La3NiGeS7 (space group P1); r²SCAN; nearest-neighbour Ge–S distance 2.18 angstrom; nearest-neighbour Ni–S distance 2.24 angstrom; nearest-neighbour La–S distance 2.85 angstrom
ScTiPd2 (space group Fm-3m); r²SCAN; ε2^inter(3 eV) 7.3; ε2^inter(5 eV) 13
FrNa2BS3 (space group Pmmn); r²SCAN + spin-orbit coupling; SOC-corrected r2SCAN band gap 2.79 eV
C24H28B2N16O2Sr (space group P-1); r²SCAN+rVV10; nearest-neighbour O–H distance 0.99 angstrom; nearest-neighbour C–H distance 1.08 angstrom; nearest-neighbour C–N distance 1.32 angstrom; nearest-neighbour B–N distance 1.54 angstrom; nearest-neighbour Sr–O distance 2.47 angstrom
Nb14MoRu (space group Cmmm); r²SCAN; maximum ρλ over the transport axes 10.0 ×10⁻¹⁶ Ω m²
C4H12Mo5N2O16 (space group C2/c); r²SCAN+U+rVV10; C 2p electron count per atom (filled states) 2.9; mean energy of the filled carbon 2p states measured from the valence band edge -4.78 eV; O 2p electron count per atom (filled states) 4.7; mean energy of the filled oxygen 2p states measured from the valence band edge -2.25 eV
Ba3RhPt6B2 (space group R-3m); r²SCAN; average Bader volume of Ba 21.8 Å³; average Bader volume of Rh 20.9 Å³; average Bader volume of Pt 20.2 Å³; average Bader volume of B 6.6 Å³
YMg5Cu2 (space group Immm); r²SCAN; ħω_p 5.82 eV; rms Fermi velocity ⟨v_F²⟩^(1/2) 7.31 ×10⁵ m/s; ρ0λ product 11.0 ×10⁻¹⁶ Ω m²; smallest intraband plasma frequency 5.64 eV; largest principal plasma frequency 5.92 eV; ρ × λ (best axis) 10.7 ×10⁻¹⁶ Ω m²